formula & system & functional & remark & result \\
\hline
w-aluminum nitride & substitutional magnesium on the aluminum site, charge -1, no free-carrier scattering, 1e20 defects/cm³ & r2SCAN + T-matrix and Boltzmann transport & this method missed its lab check on dopants that give free carriers; the defect's scattering is probably a little low & in-plane (⊥ c) lattice thermal conductivity at 300 K 286 W/m·K; κL ∥ c at 300 K 263 W/m·K \\
Zr(NMe2)4 adsorbed on hydroxylated anatase TiO2(001), with 4.7 terminal OH per nm² & coverage 0.78 per nm², intact & rev-vdW-DF2//r2SCAN+rVV10 & not checked against measurements; the real surface's reconstruction is left out; at best metastable, as a reacted form is lower in r2SCAN+rVV10 & ΔE_ads (negative means binding) -1.46 eV \\
shorted metal-ferroelectric-metal structure of Pca2_1 Hf0.5Zr0.5O2(001) with Ti-terminated TiN(111) as top and bottom electrodes & 8 cation planes thick, ordered alloy, rock-salt TiN strained to fit the film, abrupt single-domain model, polarization counted from cubic fluorite, with 1/2 O added for each outermost cation at its top interface, polarized toward the top interface & r2SCAN+rVV10 & not checked against measurements & polarisation perpendicular to the film for its central atomic structure at E = 0, relative to Fm-3m fluorite 50.3 μC/cm2; electric displacement field at the center of the film 49.1 μC/cm2; out-of-plane strain ε33 at the film's midplane (reference: bulk at the same in-plane lattice) 0.0 %; average out-of-plane polar cation–anion displacement in the bulk 0.29 Å \\
gaseous Ti(NMe2)(OH)2 & name: (dimethylamido)dihydroxotitanium & ωB97M-V//ωB97X-D3(BJ) & not checked against measurements & vertical ionisation energy (VIE) 6.86 eV; IP_ad 6.65 eV \\
CF2O* → CF2* + O* on Rh(211) & - & optB88-vdW//rev-vdW-DF2 & the same calculation in rev-vdW-DF2 missed its lab check & reaction barrier measured from the adsorbed reactant 0.85 eV; transition-state energy referenced to the vapor-phase reactant -0.05 eV \\
Sc + Y system (two neutral atoms in free space) & lowest electronic state found, relative to the separate atoms & scalar-relativistic LDA & not checked against measurements & V(r = 2 Å) -0.941 eV; V(r = 2.2 Å) -1.693 eV; V(r = 2.4 Å) -1.869 eV \\
reaction (MeCp)* → cyclo[C(CH2)CHCHCHCH]* + H* on Ru(0001) & - & harmonic transition-state theory on rev-vdW-DF2 & this method missed its lab check on barriers & log10(kf/s⁻¹) at 200 °C 11.7; log10(kf/s⁻¹) at 300 °C 11.9; log10(kf/s⁻¹) at 400 °C 12.0; log10 kb (s⁻¹ per site, unit coverages) at 300 °C 6.6 \\
cleavage of the Ni(CO)(OH2)–CO bond in gas-phase Ni(CO)2(OH2) & - & PBE0-D3(BJ)//ωB97X-D3(BJ) & not checked against measurements & 0 K bond dissociation energy 1.30 eV \\
reaction Ti(C6H6)2(g) + Al(CH3)3(g) → TiAl(s) + 2 C6H6(g) + 3/4 C2H4(g) + 3/2 CH4(g) & - & ωB97M(2) with measured sublimation enthalpies and rev-vdW-DF2's formation energy of the solid & the same calculation in ωB97M-V missed its lab check & ΔH_rxn(298 K) -0.92 eV \\
SiH3Cl adsorbed on Si-terminated IrSi(011) (axes b < a < c) & - & optB88-vdW//rev-vdW-DF2 & the same calculation in rev-vdW-DF2 missed its lab check; some starts fell apart, so it may be short-lived & binding energy to the surface (negative if bound) -0.43 eV; ΔE_form with SiH4, HCl and H2 gases as the energy reference -1.21 eV \\
C + Ti system (two neutral atoms in free space) & lowest electronic state found, relative to the separate atoms & scalar-relativistic LDA & not checked against measurements & V(r = 1.4 Å) -5.043 eV \\
gaseous MoF3⁻ & anion of: molybdenum trifluoride & ωB97M-V//ωB97X-D3(BJ) & a ground state's spin is unsure & ground-state spin multiplicity (2S + 1) 5 \\
gas-phase reaction SiMe3(NEt2) → SiMe3(NHEt) + C2H4 & - & r2SCAN-D4//PBE0-D3(BJ) & not checked against measurements & ΔH_rxn at 298 K 76.0 kJ/mol \\
Cl + Re system (two neutral atoms in free space) & lowest electronic state found, spin-unrestricted & scalar-relativistic r2SCAN & - & number of spin-up minus spin-down electrons with the atoms 1.3 Å apart 0.00; number of spin-up minus spin-down electrons with the atoms 1.4 Å apart 2; number of spin-up minus spin-down electrons with the atoms 1.5 Å apart 4; number of spin-up minus spin-down electrons with the atoms 1.6 Å apart 4; number of spin-up minus spin-down electrons with the atoms 1.8 Å apart 4; number of spin-up minus spin-down electrons with the atoms 2 Å apart 4 \\
m-zirconia & complex of the hydrogen interstitial and substitutional fluorine on the oxygen site, in its lowest form at each charge & DFT-HSE06 & the pair may not be bound; not checked against measurements & (+2/0) transition level above the valence band 3.79 eV; ∂(ε(+2/0) − E_VBM)/∂P -1 meV/GPa; pressure derivative of the (+2/0) level depth below the conduction-band minimum -3 meV/GPa \\
EtOH adsorbed on hydroxylated α-Al2O3(0001), with 15.3 bridging OH per nm² & coverage 0.73 per nm², intact & rev-vdW-DF2//r2SCAN+rVV10 & not checked against measurements & ΔE_ads (negative means binding) -0.73 eV \\